cubic MgZn7Se8 [No. 216], Y_Mg, alloy with ordered site occupancies
functional: r2SCAN with HSE06 band edges
remark: this method missed its lab check
maximum stable charge state, q_max: 1 e
lowest stable charge state q: 0.00 e

tetragonal MgZnSe2 [No. 115], H_Se, alloy with ordered site occupancies
functional: hybrid DFT (HSE06)
remark: this method missed its lab check
maximum stable charge state, q_max: 1 e
lowest stable charge state q: -1 e

orthorhombic MgZnO2 [No. 26], Y_Zn, alloy with ordered site occupancies
functional: hybrid DFT (HSE06)
remark: a further charge may be stable; this method missed its lab check
maximum stable charge state, q_max: 1 e
lowest stable charge state q: 0.00 e

YAG (Y3Al5O12) [Ia-3d], Co on Al's site, on the 16a site with 6 O neighbours at a mean 1.92 Å
functional: hybrid DFT (HSE06)
remark: a further charge may be stable; this method missed its lab check
maximum stable charge state, q_max: 1 e
lowest stable charge state q: -1 e

luzonite Ga3AlAs4, Rh_Ga, alloy with ordered site occupancies
functional: DD-RSH-CAM
remark: a charge may not be stable
maximum stable charge state, q_max: 2 e
lowest stable charge state q: -2 e

orthorhombic lead zirconium oxide (PbZrO3) [No. 55], Fe_Pb, Wyckoff site 4g, coordinated by 4 O atoms, average bond length 2.50 Å
functional: hybrid DFT (HSE06)
remark: a charge may not be stable; the carriers may be the host's own; this method missed its lab check
maximum stable charge state, q_max: 3 e

zinc-blende aluminum monophosphide, Ag_i
functional: r2SCAN with HSE06 band edges
remark: a lower state may be missing
maximum stable charge state, q_max: 1 e
lowest stable charge state q: 0.00 e

rutile GeO2 [P42/mnm], In on Ge's site
functional: DD-RSH-CAM
remark: a further charge may be stable; this method missed its lab check
maximum stable charge state, q_max: 1 e